Simulation summary

With r2SCAN with half a core hole, we obtain for an O atom (neighbours Ga at 1.85 Å (which has 4 O), In at 2.19 Å (6 O), In at 2.24 Å (6 O), In at 2.39 Å (6 O)) in amorphous mixed oxide of indium, gallium and zinc in the atomic proportions 2:1:3 (melt-quench model no. 1, without defects, 1 eV smearing, energy calibration from the experimental ZnO peak position) (remark: not checked against measurements; a learned potential made the glass) a X-ray absorption cross-section σ at O K-edge peak 1 of 3 of 1.27 Mb, a maximum cross-section σ_max of O K-edge absorption peak 2 of 3 of 1.09 Mb and an oxygen K-edge X-ray absorption cross section at peak 3 of 3 of 0.84 Mb.

With PBEsol ΔSCF on HSE06 geometries, we obtain for an O atom (bonded to 1 H at 1.05 Å, 1 Ga at 1.87 Å and 1 In at 2.14 Å; bonded to the added H; 5.9 Å into the amorphous In3GaZn2O8 from the interface) at interstitial H (charge +1; 6.2 Å into the amorphous In3GaZn2O8 from the interface) in a stack of amorphous HfO2 on amorphous In3GaZn2O8 (remark: atoms' shifts narrowly missed their lab check; one small model of the interface) a change in the same atom's O 1s binding energy on introducing the defect of 1.14 eV, a ΔEB^initial(O 1s) vs. the same atom without the defect of 0.60 eV and a final-state contribution to the O 1s core-level shift relative to the same atom without the defect of 0.54 eV.

Calculations on [Pb(C3H2O4)2(H2O)]²⁻ in aqueous solution (distorted seesaw, singlet, ligand bound by 3 carboxyl O; ligand, in any protonation state: malonate) with ωB97M-V/SMD//B3LYP-D4 with no outer waters yield an E_HOMO of -9.398 eV, an E(LUMO) (may correspond to a diffuse state) of 0.857 eV, a ΔG_solv (implicit solvent) of -762.0 kJ/mol and a μ about the COM of 17.57 D.

With HSE06 ΔSCF on r2SCAN+rVV10 geometries, we obtain for a C atom (in a molecule with no bond to the surface; bonded to 2 H and 2 C; one of 2 alike) of intact adsorbed Ru(EtCp)2 on hydroxylated α-Al2O3(0001) (15.3 bridging OH/nm²) (coverage = 0.73/nm2) (remark: its lab check passed, but had no case like this) a C 1s binding energy (referenced to the vacuum level of the adsorbate-free surface, calibrated to one measured line) of 289.72 eV.

Calculations on the elementary step CH3CH2CH2CH2* + * → CH3CH2CHCH2* + H* on Rh(100) with harmonic transition-state theory on rev-vdW-DF2 (remark: this method missed its lab check on barriers) yield a log10 of the forward rate constant in s⁻¹ at 200 °C of 11.9, a log10 of the forward rate constant in s⁻¹ at 300 °C of 12.1, a log10 of the forward rate constant in s⁻¹ at 400 °C of 12.2 and a log10 of the reverse rate constant in s⁻¹ at 300 °C, per site at unit coverages of 7.1.

With CCSD(T)//ωB97X-D3(BJ), we obtain for the gas-phase reaction e + SnCl4(NH3) → NH3⁺ + SnCl4 + 2e (remark: not checked against measurements) a thermochemical threshold Eth(0 K) of 10.73 eV.

With ωB97M-V//r2SCAN+rVV10, we obtain for the reaction O-H* + ZrCp(NMe2)3 → O-Zr(C5H5)(NMe2)2* + HNMe2 (first ligand exchange) on monoclinic ZrO2(-111) with a hydroxylated surface: terminal OH 2.3 nm⁻², bridging OH 2.3 nm⁻², H2O 2.3 nm⁻² (lateral cell area of 1.33 nm²) (remark: not checked against measurements; includes a rearrangement after desorption) a desorption energy of the volatile product of -0.29 eV.

Calculations on a Cl atom (bonded to Ta, and to Ru of the surface; one of 2 alike) of intact adsorbed TaCl5 on O(2×2)/Ru(0001) surface with hcp-site O at 1/4 ML coverage (coverage = 0.99/nm2) with PBEsol ΔSCF on r2SCAN+rVV10 geometries (remark: not checked against measurements) yield a ΔEB(Cl 2p3/2) + Φ(adsorbate-free surface), relative to the average over 5 Cl bonded to Ta in gaseous TaCl5 of -1.82 eV.

With LDA on r2SCAN+rVV10 geometries, we obtain for a free-standing (10-11) La2O3 slab (hexagonal, P-3m1) comprising 6 cation layers (indices based on a 3.9 × 3.9 × 6.1 Å unit cell, 2×1 supercell, coverage of 3 HF per 55 Å² on each side) (remark: not checked against measurements) an E_surf (mean of both faces, relative to the crystal and free HF at 0 K) of -1.0 J m⁻², a ΔE with bulk hexagonal (P-3m1) and free HF at 0 K as references of -290.5 meV per cation and an E_ads per HF on the clean slab (negative if exothermic) of -2.661 eV.

With PBE0-D3(BJ)/SMD//B3LYP-D4 with no outer waters, we obtain for the aqueous half-reaction [SbF4(OH)2]⁻ + 2 H⁺ + 2 e⁻ ⇌ [SbF4(H2O)]⁻ + H2O (remark: the same calculation in ωB97M-V/SMD missed its lab check; the method's mean absolute error on like measurements is 0.38 V) a standard redox potential (vs. SHE) of 0.51 V.

Calculations on V_O defect in the interface region of SiO2 on Si(001) (within a-SiO2, 3.1 Å beyond interface 2, first shell of 2 Si) with HSE (remark: one site in one model; one charge is only metastable; the carrier is trapped on other atoms nearby; its rebonding leaves an atom further out short of a bond; the defect moves or rebonds away from this site; this method missed its lab check; includes rebonding) yield an ε_vert(+1→0) − EV(Si) of 0.73 eV, an E(q = 0, geometry of q = +1) − E(q = 0, relaxed geometry) of 1.97 eV and a mass-weighted displacement ΔQ between charge states +1 and 0 of 9.0 amu^½ Å.

With r²SCAN, we obtain for RuSi in Pm-3m (in biaxial tension in (110), equal strains in the plane, free along its normal) (remark: run without spin, though a magnetic state lies lower at the highest stress; past the first instability in r2SCAN) a relative volume change at 6% biaxial strain of 6.8 %, a relative volume change at 8% biaxial strain of 9.0 %, a relative volume change at 10% biaxial strain of 11.0 %, a relative volume change at 12% biaxial strain of 12.9 % and a relative volume change at 14% biaxial strain of 14.3 %.

With r2SCAN+rVV10, we obtain for zb-Zn0.67Mg0.33O:Zr with Zr on 2.08% of cation sites and compensating cation vacancies on 2.08% (no applied stress, one SQS realization with cell contents Zn30Mg16ZrO48) (remark: not checked against measurements) a lattice parameter a of 4.555 Å.

Calculations on the H_{i}-Al_{Zr} complex in hafnium zirconate (HfZrO4) in Pc (total spin moment of 1 μB in the +1 charge state and 0 μB in the 0 charge state) with HSE (remark: the same atoms are lower as another defect; the host also self-traps holes; such energies were too low in their lab check) yield an E_opt (vertical), hole photoionization to the valence band from charge +1 of 2.32 eV.

Calculations on Zr(N(CH3)2)2 adsorbed on Al-terminated D023-ZrAl3(110) with RPBE//rev-vdW-DF2 (remark: the same calculation in rev-vdW-DF2 missed its lab check) yield a formation energy w.r.t. Zr(s) + CH4(g) + NH3(g) + H2(g) of 3.02 eV.

Calculations on an O atom (bonded to 2 In and 2 Zn; to 2 In and 3 Zn without the defect; 2.38 Å from the defect) at interstitial H (charge -1; as a hydroxyl; nearest metals Zn at 2.5 Å, Zn at 2.6 Å, Zn at 2.7 Å, Zn at 2.8 Å and Zn at 2.9 Å) in indium zinc oxide (amorphous, 1 In per 2 Zn) with LAK on r2SCAN geometries (remark: such values missed their lab check; a learned potential made the glass; it may ionize in a larger cell; metals trap two of the electrons, and in HSE06 such forms are almost never as stable as charge +1; includes a lasting rearrangement of the glass) yield a ¹⁷O quadrupolar coupling constant C_Q of -3.33 MHz.

With r²SCAN, we obtain for K_{Mo} in cubic molybdenum (Mo) in Im-3m a q_Bader(K) of 0.39 e, a K site moment, m(K) of 0 μ_B, a relaxation volume of 6.3 Å^3 and a minimum K-Mo distance of 2.81 Å.

Calculations on O at a vacancy of Al near Al on Zr's site in hexagonal Zr4Al3 in P6/mmm (substituting one 2d Zr atom) with GGA-PBEsol (remark: not checked against measurements) yield a formation energy relative to that of interstitial O next to a vacancy of Zr, vacancy on the 2d Zr site of -0.54 eV.

With PBEsol (partly with r2SCAN force constants) + T-matrix and Boltzmann transport, we obtain for Pt_{i} in zinc-blende indium monophosphide in F-43m (defect conc. 1E20/cm³, charge 0) (remark: the same calculation in r2SCAN missed its lab check; from a small supercell, whose images affect the defect strongly; rough, as an atom is too loosely held to be harmonic) a lattice thermal conductivity (T = 300 K, boundary mean free path Λb = 20 nm) of 2.87 W m-1 K-1, a lattice thermal conductivity (T = 300 K, boundary mean free path Λb = 100 nm) of 4.87 W m-1 K-1 and a lattice thermal conductivity (T = 300 K, boundary mean free path Λb = 1000 nm) of 6.82 W m-1 K-1.

With r²SCAN, we obtain for an ordered substitutional alloy with Zn occupying 1/16 of the Ge sites in germanium (Ge) in Fd-3m (cell formula Ge15Zn, SG F-43m, charge 0, tensile axis [111], other σij = 0) a min. Ge-Ge distance at max. stress (neighbors defined at zero strain) of 2.48 Å, a maximum Ge-Ge distance at maximum stress among pairs that are neighbors at zero strain of 2.94 Å, a shortest Ge–Zn bond length at peak stress among bonds present in the unstrained crystal of 2.62 Å and a longest Ge-Zn distance at maximum stress among pairs that are neighbours in the undeformed lattice of 2.62 Å.

Calculations on an ordered monolayer of the carboxylic acid C12H25NO2 (R-COOH → RCOO* + ½ H2, R = 11-aminoundecyl) on bare (110)-oriented tungsten surface (molecules packed at 4.72 per nm², 1 to a cell) with optB88-vdW on rev-vdW-DF2 geometries (remark: not checked against measurements; noisy by about 0.05 eV) yield a substrate workfunction (WF) before SAM deposition of 5.07 eV.

With harmonic transition-state theory on rev-vdW-DF2, we obtain for the CCCHCHO* + O* → CCCHCO* + OH* step on the (100) surface of Ir (remark: this method missed its lab check on barriers) a log10(kf/s⁻¹) at 200 °C, per site at unit coverages of -0.3, a log10(kf/s⁻¹) at 300 °C, per site at unit coverages of 2.0, a log10(kf/s⁻¹) at 400 °C, per site at unit coverages of 3.7 and a log10 of the reverse rate constant in s⁻¹ at 300 °C, per site at unit coverages of -1.0.

Calculations on P_{Te} in tellurobismuthite (dibismuth tritelluride) (using pure-element chemical potentials, for the 6c site with 3 Bi and 2 Te contacts averaging 3.36 Å) with HSE (remark: not checked against measurements) yield a formation energy for EF in the middle of the band gap of 1.14 eV, a lowest-formation-energy charge state at midgap of -1 e and a formation energy in the -1 charge state with the Fermi level at the valence band maximum of 1.58 eV.

With r²SCAN, we obtain for an O atom (bonded to 1 In and 2 Ga; 3.04 Å from the defect) at an O vacancy holding one H (charge +1; as H on metal; the missing O was bonded to 2 In and 1 Ga; nearest metals Ga at 1.9 Å, In at 2.3 Å, In at 2.3 Å, Zn at 3.0 Å and In at 3.7 Å) in amorphous mixed oxide of indium, gallium and zinc in the atomic proportions 1:2:1 (remark: such values missed their lab check; a learned potential made the glass) a ¹⁷O quadrupolar coupling constant C_Q of 5.77 MHz and a η (EFG) of 0.61.

Calculations on the reaction Sn(dmae)* + 3 F* → Sn vacancy + SnF3(dmae)(g) (dmae = 2-dimethylaminoethoxide) at a top Sn atom (originally bonded to 5 O and 1 F) on SnO2(110) (rutile, fluorinated, F coverage 9.3 nm⁻²) (A = 1.29 nm² per surface cell) with HSE06-D3(BJ)//r2SCAN+rVV10 (remark: not checked against measurements; a ligand is more a radical than an anion; a state may be metastable; its electronic state is in doubt; sensitive to the slab's thickness) yield an E_des of the etch product of 5.45 eV.

With r2SCAN on r2SCAN+rVV10 geometries, we obtain for the reaction Si-O + H2 → Si-H + H-O of one molecule with one Si-O bond in amorphous Al2SiO5 (at one 1.62 Å bond picked as typical, with the attacked Si bonded to 5 O, and the leaving O to 1 Si and 2 Al at angles of 93° and 132° to the bond) (remark: the same calculation in r2SCAN+rVV10 missed its lab check on reaction energies; a learned potential made the glass; other bonds change too; the search is unsure in glasses with a metal; the attacked bond doesn't fully break) a reaction energy relative to the gas-phase molecule and the pristine glass (negative = exothermic) of 1.74 eV.

Calculations on the reaction Sc(acac)* + Hacac(g) → Sc(acac)2* + H* (on O) at a top Sc atom (originally bonded to 5 O) on clean Sc2O3(111), bixbyite (D5_3) structure (A = 1.67 nm² per surface cell) with RPBE//r2SCAN+rVV10 (remark: not checked against measurements; a state may be metastable) yield a reaction energy for uptake of the ligand of 0.00 eV.

With RPBE//r2SCAN+rVV10, we obtain for the removal of one surface atom as GaCl3(g) on OH-terminated amorphous InGaZnO4 (restructured, HCl uptake of 6.9 molecules nm⁻²) (A = 1.16 nm² per surface cell) (remark: not checked against measurements; a rebuilt layer, which a real surface needn't reach; an upper bound; one patch of a glass that a learned potential made) a removal energy at the easiest site found, with any ligands taken from the surface of 1.83 eV.

Calculations on the etch step (*O)2SiF2 + Cl(g) → (*O)SiClF2 + *O• (Cl• breaking the Si-O back bond, from the Si side) on amorphous SiO2 with 4.1 F per nm² (at a site where one Si atom starts bonded to F at 1.56, F at 1.58, O at 1.60, O at 1.61 Å, 1.45 nm² cell) with r2SCAN+rVV10 (remark: one patch of a glass that a learned potential made; one site of one small amorphous model; the surface is metastable, as it has a lower form) yield a d_Si-Cl (new bond, product) of 2.00 Å.

With r²SCAN, we obtain for the Si_{Zn}-N_{O} complex in wurtzite zinc monoxide (charge +1, Cs symmetry, local vibrational mode: the 2nd highest of 10) (remark: its lab check passed, but had no case like this) a harmonic vibrational frequency of 770 cm⁻¹ and an ω_harm (defect ²⁸Si → ³⁰Si) of 759 cm⁻¹.

With PBEsol ΔSCF on r2SCAN geometries, we obtain for the S_{As}-Be_{Ga} complex in zinc-blende gallium monoarsenide in F-43m (charge 0, atom: Be with 1 S at 2.29 Å and 3 As at 2.30 Å, part of the defect) (remark: such values missed their lab check, which had only other elements; one k-point can split like atoms by about 0.3 eV; less sure, as charge may have moved towards the hole) a Be 1s XPS chemical shift vs. Be on the Ga site (q = -1) of 0.77 eV.

With ωB97X-D3(BJ), we obtain for the product complex of the gas-phase protolysis RuCp2 + PH3 → Ru(PH2)Cp + CpH (multiplicity = 1) a r(H–C) for the bond made in the reaction of 1.10 Å and a H–C Mayer BO (bond made in the reaction) of 0.94.